Within HSE06@PBE, B2AlAs3 (Imm2) is found to have a theoretical minimum direct band gap of 1.480 eV.

Within HSE06@PBE, monoclinic InGaO3 (Cm) (-1.5% strain applied along the [010] axis) is found to have a theoretical minimum direct band gap of 2.871 eV. As measured, unstrained InGaO3 (β-Ga2O3 type, C2/m) has a band gap of 3.3 eV (approximate).

tetragonal Hf2SnSiO8 (I-4m2) was studied in PBEsol, where its theoretical minimum direct band gap equals 3.488 eV.

tetragonal Sn5MgO6 (P4mm) (biaxially strained by +2.25% in the (001) plane) was studied in r²SCAN+D3(BJ), where its theoretical minimum direct band gap equals 1.714 eV.

Y2ZrO5 (Cmcm) was studied in B3LYP, where its theoretical minimum direct band gap equals 6.305 eV.

Within PBE0@PBE, rhombohedral InGa2N3 (R3) (biaxially strained by -2.4% in the (0001) plane) is found to have a theoretical minimum direct band gap of 2.440 eV.

Within rVV10, orthorhombic In2ClI (Amm2) is found to have a theoretical minimum direct band gap of 1.253 eV.

GeSi3 (R3m) was studied in PBEsol, where its theoretical minimum direct band gap equals 1.079 eV.